Simulation summary

* Cd2Al3 in P-3m1: PET-OMAD-S (machine-learned potential) lowest optical phonon at the zone centre (negative if imaginary) 64.66 cm⁻¹